Calculated properties

We ran r2SCAN+rVV10 on a substitutional Mo impurity at the Sn site in copper mercury tin telluride Cu2HgSnTe4 in I-42m, no. 121 (site fraction 1/4) (remark: doubtful) and found that its substitution energy is 1.63 eV.

When a (101)-oriented surface of intermetallic Pt3Ag2 in I4/mmm, no. 139 (8.3 Å thin film) is calculated with optB88-vdW, the work function is 5.16 eV.

We ran DFT-r2SCAN on the (001) surface of PtSbAs in P21/c (9.4 Å film) and found that its calculated band gap is 0.00 eV.

When Al6P5As in C222, no. 21 is calculated with DFT-PBEsol, the calculated widest gap near the Fermi level is 1.333 eV and the calculated gap between filled and empty levels is 1.333 eV.

When a (110)-oriented surface of intermetallic FeCoNi4 in Pmm2, no. 25 (4.0 Å thin film) is calculated with DFT-r2SCAN, the density of states within about 0.2 eV of the Fermi level is 0.894 states/eV per atom and the largest spin moment on one atom is 3.234 μB.

When the titanium tungsten boride Ti2WB2 in P4/mbm, no. 127 is calculated with DFT-r2SCAN, the lattice constant a is 6.017 Å, the lattice constant c is 3.175 Å, the density is 8.704 g/cm³, the mean distance to the nearest neighbour is 2.178 Å and the shortest distance between two atoms is 1.824 Å.

When a (110)-oriented surface of intermetallic Hf2RuZn in P4/mmm, no. 123 (11.4 Å thin film) is calculated with DFT-r2SCAN, the surface energy is 1.93 J/m².

When Si substituting for O (site 3 of 3) in SrTa4O11 in P6322 (1 in 22) is calculated with r2SCAN+D3(BJ)-ATM, the calculated widest gap near the Fermi level is 2.408 eV and the calculated gap between filled and empty levels is 0.764 eV.